{"formula": "a-InGaZnO4 (cooling rate 3 K/ps)", "case": "O atom (bonded to 1 In, 2 Ga and 1 Zn; 2.86 Å from the defect) at an O vacancy holding one H (charge +1; as H on metal; the missing O was bonded to 3 In; nearest metals In at 2.1 Å, In at 2.1 Å, In at 2.2 Å, Zn at 2.9 Å and Ga at 3.4 Å)", "xc": "DFT (r2SCAN)", "remark": "not checked against measurements; a learned potential made the glass; without the cell's charged background, about 0.2 eV higher per unit of positive charge; with the core hole its sign may differ", "initial-state O 1s binding-energy shift (relative to its element's mean in the defect-free film) [eV]": 0.38, "initial-state O 1s binding-energy shift (relative to the same atom without the defect) [eV]": 0.30}
{"formula": "SiH2Cl2 adsorbed on Co(0001), with a full layer of H in fcc hollows", "case": "coverage 1.19 per nm², intact", "xc": "r2SCAN+rVV10", "shortest nonbonded distance from adsorbate Cl to surface Co [Å]": 3.86, "largest change in Si-Cl bond length on adsorption [Å]": 0.003, "largest change in Si-H bond length on adsorption [Å]": -0.001}
{"formula": "gaseous BiMe2⁺", "case": "singlet, cation of: dimethylbismuth", "xc": "ωB97X-D3(BJ)", "Bi-C distance (center to ligand) [Å]": 2.190, "C-Bi-C angle [degrees]": 94}
{"formula": "MoF(ads) on I-precovered Mo(110) with an I areal density of 6.2 × 10^14 cm⁻²", "case": "surface cell area 1.12 nm²", "xc": "optB88-vdW//rev-vdW-DF2", "remark": "the same calculation in rev-vdW-DF2 missed its lab check on clean surfaces", "formation energy (against Mo(s), HF(g) and H2(g)) [eV]": 0.10, "change in adsorption energy from the clean surface (positive if weaker) [eV]": 0.60}
{"formula": "zinc-blende Ge0.5Si0.5", "case": "Mn incorporated on the Si sublattice (MnSi), chemically ordered model, uncharged defects at 1E20/cm³, 3 unpaired e⁻ per defect", "xc": "PBEsol (partly with r2SCAN force constants) + T-matrix and Boltzmann transport", "remark": "the same calculation in r2SCAN missed its lab check; leaves out scattering by the defect's spin or reorientation; rough, as its electronic state depends on the k-points; the real, disordered material conducts heat much less well", "reduction of the lattice thermal conductivity at 300 K [%]": 76, "added thermal resistivity at 300 K [m K/kW]": 30}
{"formula": "rutile TiO2 with 2 Dy for Ti and 1 O vacancy in 16 formula units", "case": "lowest arrangement found, stress-free, space group P1", "xc": "DFT-PBEsol", "remark": "not checked against measurements; the rutile cell is partly reconstructed; the rutile cell can't hold a distortion that may lower it", "lowest zone-center optical phonon (47-atom cell, no LO-TO splitting) [cm-1]": 43, "highest zone-center optical phonon (47-atom cell, no LO-TO splitting) [cm-1]": 831}
{"formula": "Si(100)-(2×1) with one NH2 and one H coadsorbed on each dimer in a non-alternating arrangement along the row", "case": "Cl atom (bonded to Al; accepting an H bond from N) of intact adsorbed AlMe2Cl, adsorbate coverage of 0.85 per nm²", "xc": "r2SCAN on r2SCAN+rVV10 geometries", "Bader charge of Cl (ground state) [e]": -0.83, "Bader charge of Cl (with the core hole, counting its charge) [e]": -0.03, "adsorbate's gain of Bader electrons with the core hole (which overstates the charge transfer)": 0.11}
{"formula": "amorphous HfO2 capacitor with TiN(001) electrodes and 5.2 excess O atoms per nm²", "case": "Hf atom (bonded to 7 O at 2.07 to 2.24 Å and 1 N at 2.73 Å; bonded to the added O; 2.6 Å into the amorphous HfO2 from the electrode's outer plane) at interstitial O (1.8 Å into the amorphous HfO2 from the electrode's outer plane) in a stack", "xc": "PBEsol ΔSCF on r2SCAN geometries", "remark": "atoms' shifts narrowly missed their lab check; one small model of the interface; the stack has a lower, rebuilt form; includes a wider rearrangement of the stack; atoms move off their sites; the shift's zero is unsure by a few tenths of an eV; the frozen core made Hf's shifts 21% too large in test molecules", "core-level Hf 4f binding-energy shift (relative to the mean line 3 to 5.5 Å from the metal in the amorphous HfO2 without the defect) [eV]": -0.26, "initial-state part of the Hf 4f shift (relative to the mean line 3 to 5.5 Å from the metal in the amorphous HfO2 without the defect) [eV]": -0.13, "final-state (screening) part of the Hf 4f shift (relative to the mean line 3 to 5.5 Å from the metal in the amorphous HfO2 without the defect) [eV]": -0.13}
{"formula": "gaseous Ru(OH)2⁺", "case": "quartet, cation of: dihydroxoruthenium", "xc": "ωB97M-V//ωB97X-D3(BJ)", "remark": "a ground state's spin is unsure", "electronic energy of the doublet relative to the quartet [eV]": 0.07}
{"formula": "a-SiO2 with a surface OH coverage of 4.1 per nm²", "case": "reaction O-H* + HfCp(NMe2)3 → O-Hf(C5H5)(NMe2)2* + HNMe2 (HfCp(NMe2)3 = (cyclopentadienyl)tris(dimethylamido)hafnium) at a full inhibitor layer of 2,2,6,6-tetramethyl-3,5-heptanedione (enol) (bound by Hthd + OH* → C11H19O2* + H2O; 1.4 per nm²), in-plane cell area 1.45 nm², pressure of the gas 10 Pa", "xc": "transition-state theory on ωB97M-V//r2SCAN+rVV10", "remark": "not checked against measurements; one patch of a glass that a learned potential made; the reference layer relaxed to a lower form; the slab has a lower form; with estimated vibrations", "log10 of the net rate per site in s⁻¹, ignoring competing reactions (150 °C)": -8.9, "log10 of the net rate per site in s⁻¹, ignoring competing reactions (250 °C)": -8.3, "log10 of the net rate per site in s⁻¹, ignoring competing reactions (350 °C)": -7.9}
{"formula": "polar orthorhombic Hf0.5Zr0.5O2 (space group 29) with cation-site Gd at 12.5% and compensating O vacancies on 3.12% of the O sublattice", "case": "coherently strained (001) film, -2% biaxial, disorder represented by one Hf14Zr14Gd4O62 quasirandom cell, single ferroelectric domain, 1-axis long, 3-axis parallel to the fluorite-referenced polarization", "xc": "DFT (r2SCAN)", "remark": "not checked against measurements", "piezoelectric constant e33 [C/m²]": -0.25, "piezoelectric constant e31 [C/m²]": 0.06, "piezoelectric constant e32 [C/m²]": -1.28, "piezoelectric constant e15 [C/m²]": 0.32, "piezoelectric constant e24 [C/m²]": 0.83}
{"formula": "monoclinic HfO2", "sg": "P21/c", "case": "F–N complex (FO–NO), charge -1, spin 1/2, on the O site with 4 Hf at a mean 2.20 Å and the O site with 3 Hf at a mean 2.08 Å, about C1 symmetry, nucleus: N with 4 Hf at 2.11 to 2.19 Å, part of the defect, 4.56 Å from the atom with the most spin", "xc": "DD-PBE0 on HSE06 geometries", "isotropic ¹⁴N hyperfine coupling a [MHz]": 0.22, "axial ¹⁴N hyperfine coupling b (A∥ = a + 2b) [MHz]": 0.07, "quadrupole coupling eQVzz/h of ¹⁴N [MHz]": 0.42, "net spin on the atom (in its Voronoi cell) [electrons]": 0.001}
{"formula": "substitutional Ta on Ti sites at the (011) twin boundary of C54-TiSi2", "case": "area per solute 1.13 nm², axis convention a < b < c", "xc": "RPBE", "remark": "not checked against measurements", "Rice-Wang change in the work of separation per solute atom (negative if embrittling) (solute at its most stable site on either fracture surface) [eV]": -0.05}
{"formula": "the reaction C2H4* → CH2CH* + H* on Ru(0001) precovered with 9.8 CH per nm²", "case": "1.02 nm² cell", "xc": "rev-vdW-DF2", "C-H distance in the transition state (breaking bond) [Å]": 1.69, "magnitude of the transition state's imaginary frequency (rigid slab) [cm-1]": 757, "net Bader charge on the adsorbate in the transition state [e]": -0.34, "zero-point correction to the forward barrier [eV]": -0.14}
{"formula": "C", "sg": "Fd-3m", "case": "interstitial C next to interstitial C, charge +1, C2h symmetry, local vibrational mode: the highest of 5 found about its light atoms, shared by the defect's C and C", "xc": "DFT (r2SCAN)", "remark": "the defect has a further local mode, which wasn't calculated", "harmonic wavenumber [cm-1]": 1975, "harmonic wavenumber (¹³C in place of ¹²C at both of the defect's C) [cm-1]": 1928}
{"formula": "bare W(110)", "case": "MoCl5 adsorbed on a full inhibitor layer of 1,2,4-triazole (bound by triazole → C2H3N3*; 2.7 per nm²), less one molecule per cell,, 1.48 nm² cell, gas at 10 Pa", "xc": "transition-state theory on r2SCAN+rVV10", "remark": "not checked against measurements; with estimated vibrations", "log10 of the equilibrium fractional coverage by the intact molecule, ignoring reactions (400 °C)": 0.0}
{"formula": "gas-phase ligand exchange Ir(acac)(CO)2 + AlI3 → IrI(CO)2 + Al(acac)I2", "case": "acac: acetylacetonate", "xc": "ωB97X-D3(BJ)", "transition-state entropy at 298 K and 1 bar (relative to the separated reactants, singlet path, step 1 of 2) [J/(mol K)]": -192.5, "zero-point contribution to the transition-state enthalpy (relative to the separated reactants, singlet path, step 1 of 2) [kJ/mol]": 1.2}
{"formula": "A-type La2O3", "case": "Si–vacancy complex (SiLa–VO), minimum-energy configuration at every charge state", "xc": "DD-r2SCAN", "remark": "its two charges lie on unlike sites or axes; not checked against measurements", "transition level above valence band (+2/+1) [eV]": 4.60, "pressure coefficient of the transition level's height above the valence band (+2/+1) [meV/GPa]": -3, "pressure coefficient of the transition level's depth below the conduction band (+2/+1) [meV/GPa]": 6}
{"formula": "bare, unpassivated (100) TiN", "case": "F atom (bonded to C) of intact adsorbed CF3COOH, adsorbate coverage of 0.86 per nm²", "xc": "r2SCAN+rVV10", "remark": "at best metastable, as a reacted form is lower", "bond length F-C [Å]": 1.32, "height above the adsorbate-free surface's top heavy atom [Å]": 3.9}
{"formula": "4H-SiC", "sg": "P63mc", "case": "P on Si's site next to interstitial H, in its lowest form at each charge", "xc": "DD-r2SCAN", "remark": "the pair may not be bound; not checked against measurements", "relaxation volume (charge +2, Fermi level at the valence band top) [Å³]": -0.2, "relaxation volume (charge +2, Fermi level at the conduction band bottom) [Å³]": 0.7, "slope of the formation energy with tensile biaxial strain in the (001) plane (charge +2, Fermi level at the valence band top) [meV/%]": -50, "slope of the formation energy with tensile strain under uniaxial stress along [100] (charge +2, Fermi level at the valence band top, minimum over orientations) [meV/%]": -47, "slope of the formation energy with tensile strain under uniaxial stress along [100] (charge +2, Fermi level at the valence band top, maximum over orientations) [meV/%]": 0}
{"formula": "monoclinic ZrO2", "case": "interstitial N atom (N_{i}), charge -1, at a 3-fold site of O, C1 symmetry, local vibrational mode: the only one, mainly a stretch of O-N", "xc": "RPBE at r2SCAN's lattice", "remark": "its lab check passed, but had no case like this; the structure may be metastable in r2SCAN", "harmonic wavenumber [cm-1]": 869}
{"formula": "a-Si3N4 surface at coverages of 4.3 nm⁻² for NH2 and 4.3 nm⁻² for NH", "case": "Si atom (bonded to 3 Cl and Si, and to N of the surface) of intact adsorbed Si2Cl6, adsorbate coverage of 0.86 per nm²", "xc": "r2SCAN on r2SCAN+rVV10 geometries", "remark": "one small patch, and a learned potential made the glass; the surface is metastable, as it has a lower form", "Bader charge of Si (ground state) [e]": 2.37, "Bader charge of Si (with the core hole, counting its charge) [e]": 1.42, "adsorbate's gain of Bader electrons with the core hole (which overstates the charge transfer)": 0.32}
{"formula": "gaseous AgH", "case": "name: silver monohydride", "xc": "r2SCAN-D4//ωB97X-D3(BJ)", "remark": "not checked against measurements", "vertical ionization energy [eV]": 9.34, "adiabatic ionization energy [eV]": 9.30, "vertical electron affinity [eV]": 0.62, "adiabatic electron affinity [eV]": 0.66, "anion vertical detachment energy [eV]": 0.69}
{"formula": "coherent epitaxial Co film on Al(110)", "xc": "r2SCAN+rVV10", "remark": "this method missed its lab check on wetting; two layers have merged into one denser, buckled layer; a form with a torn or sheared substrate is lower; the reference is hcp Co, though this method puts fcc lower", "energy per atom to add monolayer 3 from the unstrained bulk metal [eV]": -0.29, "energy to add 3 monolayers together from the unstrained bulk metal, per cell with one atom in each [eV]": 0.59}